We ran PBE on a neutral N interstitial in Ti3CN2 [P-3m1] (24-atom cell) and found that its max. displacement of host atoms is 0.166 Å.
When the point defect N_i⁰ in ScInGaN3 [Imm2, no. 44] (30-atom supercell at -2.4% (001) epitaxial strain, {001} in tetragonal indexing) is calculated with PBEsol, the max. displacement of host atoms is 0.696 Å.
We ran r2SCAN on a neutral P interstitial in TaNbP2 [Imm2] (32-atom cell) and found that its max. displacement of host atoms is 0.274 Å.
We ran PBE+D3(BJ) on the point defect S_i⁰ in WMoS3Te [P3m1, no. 156] (36-atom simulation cell) (remark: doubtful: the cells may differ in a second way, such as a distortion that only some of them made, so their differences needn't come from the stated change) and found that its max. displacement of host atoms is 1.440 Å.
We ran r2SCAN on the point defect O_i⁰ in α-BaSnP2O8 (36-atom simulation cell) and found that its max. displacement of host atoms is 1.044 Å.
When the point defect F_i⁰ in WMoS4 [R3m, no. 160] (24-atom simulation cell) is calculated with PBE+D3(BJ), the max. displacement of host atoms is 0.221 Å.
When the point defect Al_i⁰ in In2GaAlSb4 [Pm, no. 6] (32-atom simulation cell) is calculated with PBEsol, the max. displacement of host atoms is 2.665 Å.
When the point defect H_i⁰ in SnGe4Se2Te3 [Cm, no. 8] (30-atom simulation cell) is calculated with r2SCAN, the max. displacement of host atoms is 0.578 Å.